gaseous RhS, name: rhodium monosulfide by binary-encounter-Bethe (BEB) theory on Hartree-Fock orbitals with an ωB97M-V threshold (remark: not checked against measurements) => electron-impact ionisation rate coefficient for Maxwellian electrons at kT = 2 eV 7.1e-16 m³/s, electron-impact ionisation rate coefficient for Maxwellian electrons at kT = 3 eV 4.4e-15 m³/s, electron-impact ionisation rate coefficient for Maxwellian electrons at kT = 5 eV 2.2e-14 m³/s, electron-impact ionisation rate coefficient for Maxwellian electrons at kT = 10 eV 9.1e-14 m³/s
Al(CH3)3 adsorbed on Al-terminated γ-TiAl(110) precovered with 3.7 CH3CH(CH3)O per nm², 1.37 nm² cell by RPBE//rev-vdW-DF2 (remark: the same calculation in rev-vdW-DF2 missed its lab check on clean surfaces; an adsorbed state may be short-lived; it may split as it lands; the search may have missed a lower arrangement of the layer) => adsorption energy E_ads (negative = bound) 0.18 eV
α-cristobalite SiO2(101) with 4.9 single silanols per nm², band of the bend of OH bonded to Si (mixed with the Si-O stretch of OH bonded to Si; 2 modes per cell) at the reacting site after the step O-H* + Si(nPr)Cl3 → O-SiCl3* + C3H8, 1.6 nm² cell by rev-vdW-DF2 (remark: such values missed their lab check in r2SCAN+rVV10; the product may have lower forms) => mean harmonic wavenumber weighted by IR intensity 857 1/cm
GaP, B interstitial defect, defects of charge +1 at 1 × 10²⁰ cm⁻³, no scattering by free electrons or holes by HSE06 (partly with r2SCAN force constants) + T-matrix and Boltzmann transport (remark: the same calculation in r2SCAN missed its lab check on dopants that give free carriers; the defect's scattering is probably a little low; from a small supercell, whose images affect the defect strongly) => lattice thermal conductivity suppression (1 − κ_L/κ_L,0) at 300 K 73 %, increase in thermal resistivity at 300 K 24 m K/kW